Calculations on InPd2Ge in P2_1/m with r²SCAN yield a nearest neighbours (Pd–Ge) of 2.52 Å and a nearest neighbours (Pd–In) of 2.80 Å. With r2SCAN+rVV10, we obtain for Sn4OS3 in Pmn2_1 a nearest neighbours (Sn–O) of 2.09 Å and a nearest neighbours (Sn–S) of 2.55 Å. With r²SCAN, we obtain for BaCaSn2 in Cmcm a nearest neighbours (Sn–Sn) of 2.92 Å, a nearest neighbours (Ca–Sn) of 3.36 Å and a nearest neighbours (Ba–Sn) of 3.56 Å. With r2SCAN+rVV10, we obtain for BeK2Cs2As2 in R-3m a nearest neighbours (Be–As) of 2.07 Å, a nearest neighbours (K–As) of 3.23 Å and a nearest neighbours (Cs–Be) of 3.61 Å. Calculations on Sr2PaNpO6 in P21/c with r2SCAN+U yield a nearest neighbours (Pa–O) of 2.17 Å, a nearest neighbours (Np–O) of 2.36 Å and a nearest neighbours (Sr–O) of 2.50 Å. With r²SCAN, we obtain for Ta3AsSe3 in P6_3/m a nearest neighbours (Ta–Se) of 2.60 Å and a nearest neighbours (Ta–As) of 2.64 Å. Calculations on Pt2Pd6V3 in P-1 with r²SCAN yield a nearest neighbours (V–Pt) of 2.64 Å and a nearest neighbours (V–Pd) of 2.65 Å. With r²SCAN, we obtain for RuCuF5 in Imm2 a nearest neighbours (Cu–F) of 1.89 Å and a nearest neighbours (Ru–F) of 1.94 Å. Calculations on Pa3Th5N8 in R-3m with r²SCAN yield a nearest neighbours (Pa–N) of 2.43 Å and a nearest neighbours (Th–N) of 2.54 Å. Calculations on PaRbS3 in Pm-3m with r2SCAN+rVV10 yield a nearest neighbours (Pa–S) of 2.62 Å and a nearest neighbours (Rb–S) of 3.70 Å. Calculations on ordered Sr0.75Ca0.25VO3 in Cm with r2SCAN+U yield a nearest neighbours (V–O) of 1.80 Å, a nearest neighbours (Ca–O) of 2.52 Å and a nearest neighbours (Sr–O) of 2.59 Å. With r²SCAN, we obtain for Bi2LaBa3O9 in P-3m1 a nearest neighbours (Bi–O) of 2.09 Å, a nearest neighbours (La–O) of 2.33 Å and a nearest neighbours (Ba–O) of 3.05 Å. Calculations on IrNb5Ta2 in I4/mmm with r²SCAN yield a nearest neighbours (Nb–Ir) of 2.81 Å, a nearest neighbours (Nb–Nb) of 2.81 Å and a nearest neighbours (Ta–Nb) of 2.82 Å. With r2SCAN+rVV10, we obtain for PdBa4 in C2/c a nearest neighbours (Ba–Pd) of 3.11 Å. Calculations on Sn4Ag4Sc3 in Immm with r²SCAN yield a nearest neighbours (Ag–Sn) of 2.68 Å, a nearest neighbours (Sc–Sn) of 3.12 Å and a nearest neighbours (Sc–Ag) of 3.19 Å. With r²SCAN, we obtain for PuThBa2O6 in I4/m a nearest neighbours (Pu–O) of 2.22 Å, a nearest neighbours (Th–O) of 2.29 Å and a nearest neighbours (Ba–O) of 2.80 Å. With r²SCAN, we obtain for Au3Pd4Mn in I4/mmm a nearest neighbours (Mn–Pd) of 2.76 Å and a nearest neighbours (Pd–Au) of 2.76 Å. With r²SCAN, we obtain for SnFeSc2Si in C2/m a nearest neighbours (Fe–Si) of 2.33 Å, a nearest neighbours (Fe–Sn) of 2.68 Å, a nearest neighbours (Sc–Si) of 2.75 Å and a nearest neighbours (Sc–Fe) of 2.80 Å. With r²SCAN, we obtain for AgMg3S4 in Pm-3m a nearest neighbours (Ag–S) of 2.61 Å and a nearest neighbours (Mg–S) of 2.61 Å. Calculations on Mg2LaN2 in P-3m1 with r²SCAN yield a nearest neighbours (Mg–N) of 2.12 Å and a nearest neighbours (La–N) of 2.77 Å. Calculations on Ni5P in C2/m with r²SCAN yield a nearest neighbours (Ni–P) of 2.19 Å. Calculations on Ca2Mg3Ag2 in C2/m with r²SCAN yield a nearest neighbours (Mg–Ag) of 2.82 Å and a nearest neighbours (Ca–Ag) of 3.10 Å. Calculations on Mg3Pt7 in C2/m with r²SCAN yield a nearest neighbours (Mg–Pt) of 2.71 Å. Calculations on In2CeCs2As4 in C2/m with r2SCAN+rVV10 yield a nearest neighbours (In–As) of 2.60 Å, a nearest neighbours (Ce–As) of 2.93 Å and a nearest neighbours (Cs–As) of 3.73 Å. Calculations on Pt3RhFe2 in Cmmm with r²SCAN yield a nearest neighbours (Fe–Pt) of 2.69 Å, a nearest neighbours (Fe–Rh) of 2.70 Å and a nearest neighbours (Pt–Pt) of 2.70 Å. With r²SCAN, we obtain for RuCoLa4 in P2_1/c a nearest neighbours (La–Co) of 2.69 Å and a nearest neighbours (La–Ru) of 2.83 Å. With r2SCAN+rVV10, we obtain for C6H8O2 in C2/m a nearest neighbours (C–H) of 1.08 Å and a nearest neighbours (C–O) of 1.41 Å. With r2SCAN+rVV10, we obtain for C3HClS3 in P21/c a nearest neighbours (C–H) of 1.08 Å, a nearest neighbours (C–C) of 1.35 Å, a nearest neighbours (C–S) of 1.65 Å and a nearest neighbours (C–Cl) of 1.72 Å. Calculations on ZrMg14Ca in P-6m2 with r²SCAN yield a nearest neighbours (Mg–Mg) of 3.11 Å, a nearest neighbours (Mg–Zr) of 3.12 Å and a nearest neighbours (Ca–Mg) of 3.25 Å. With r2SCAN+U, we obtain for MnNiMg30O32 in P4/mmm a nearest neighbours (Mg–O) of 2.05 Å, a nearest neighbours (Ni–O) of 2.11 Å and a nearest neighbours (Mn–O) of 2.16 Å. With r2SCAN+rVV10, we obtain for RbNa2TlBr6 in R3 a nearest neighbours (Tl–Br) of 2.78 Å, a nearest neighbours (Na–Br) of 2.88 Å and a nearest neighbours (Rb–Br) of 3.28 Å. With r2SCAN+U, we obtain for HgCr2(P2O7)2 in P-1 a nearest neighbours (P–O) of 1.49 Å, a nearest neighbours (Cr–O) of 1.92 Å and a nearest neighbours (Hg–O) of 2.14 Å.